Calculated properties

## BeTe(110)–Bi interface
r²SCAN with HSE06 band edges results
remark: this method failed a lab check: a barrier's change between two contacts on one III–V crystal; this method failed a lab check: a barrier's change between two nitrides or other such compounds on Si or Ge
E$_{c}$ − E$_{F}$ at the interface: 1.35 eV
E$_{F}$ − E$_{v}$ at the interface: 1.06 eV

## monolayer SnSe on NbS2
r²SCAN+rVV10 with HSE06 band edges results
remark: this method failed a lab check: a barrier's change between two contacts, against spectra
E$_{c}$ − E$_{F}$ at the interface: 1.54 eV
E$_{F}$ − E$_{v}$ at the interface: 0.00588 eV

## cubic RuAl(100)/rocksaline MgMoN$_{2}$(0001) interface, lattice match 3
r²SCAN+rVV10 with HSE06 band edges results
remark: this method failed a lab check: a barrier's change between two metals on one substrate
E$_{c}$ − E$_{F}$ at the interface: 1.53 eV
E$_{F}$ − E$_{v}$ at the interface: -0.250 eV

## fluorite-type NiSi$_{2}$(111)/orthorhombic RuSb$_{2}$(010) interface
r²SCAN+rVV10 with HSE06 band edges results
remark: this method failed a lab check: a barrier's change between two metals on one substrate
E$_{c}$ − E$_{F}$ at the interface: -0.0790 eV
E$_{F}$ − E$_{v}$ at the interface: 0.601 eV

## cubic CoSi$_{2}$(110)/C-type Dy$_{2}$O$_{3}$(110) interface
r²SCAN+rVV10 with HSE06 band edges results
remark: this method failed a lab check: a barrier's change between two metals on one substrate; 4f levels left out
E$_{c}$ − E$_{F}$ at the interface: 1.59 eV
E$_{F}$ − E$_{v}$ at the interface: 3.90 eV

## fcc Rh(100)/tetragonal AlInAs$_{2}$(001) [zincblende (100)] interface
r²SCAN+rVV10 with HSE06 band edges results
remark: this method failed a lab check: a barrier's change between two metals on one substrate
E$_{c}$ − E$_{F}$ at the interface: 0.574 eV
E$_{F}$ − E$_{v}$ at the interface: 0.824 eV

## CdSe(0001)–Mo interface
r²SCAN with HSE06 band edges results
remark: this method failed a lab check: a barrier's change between two contacts on one III–V crystal; this method failed a lab check: a barrier's change between two nitrides or other such compounds on Si or Ge
E$_{c}$ − E$_{F}$ at the interface: -0.556 eV
E$_{F}$ − E$_{v}$ at the interface: 1.97 eV

## trigonal Ti$_{3}$O(0001)/cubic LaN(100) interface
r²SCAN+rVV10 with HSE06 band edges results
remark: this method failed a lab check: a barrier's change between two metals on one substrate
E$_{c}$ − E$_{F}$ at the interface: -0.633 eV
E$_{F}$ − E$_{v}$ at the interface: 1.27 eV

## delafossite PtCoO$_{2}$(01-12)/cubic BP(111)B interface
r²SCAN+rVV10 with HSE06 band edges results
remark: this method failed a lab check: a barrier's change between two metals on one substrate
E$_{c}$ − E$_{F}$ at the interface: 1.33 eV
E$_{F}$ − E$_{v}$ at the interface: 0.617 eV

## tetragonal TaO$_{2}$(100)/λ-LaBO$_{3}$(100) interface, lattice match 3
r²SCAN+rVV10 with HSE06 band edges results
remark: this method failed a lab check: a barrier's change between two metals on one substrate
E$_{c}$ − E$_{F}$ at the interface: 2.61 eV
E$_{F}$ − E$_{v}$ at the interface: 4.13 eV

## cubic NbN(100)/tetragonal ScVO$_{4}$(110) interface
r²SCAN+rVV10 with HSE06 band edges results
remark: this method failed a lab check: a barrier's change between two metals on one substrate
E$_{c}$ − E$_{F}$ at the interface: 0.368 eV
E$_{F}$ − E$_{v}$ at the interface: 3.77 eV

## fcc Au(110)/orthorhombic YCuS$_{2}$(101) interface, lattice match 4
r²SCAN+rVV10 with HSE06 band edges results
remark: this method failed a lab check: a barrier's change between two metals on one substrate
E$_{c}$ − E$_{F}$ at the interface: 1.33 eV
E$_{F}$ − E$_{v}$ at the interface: 1.32 eV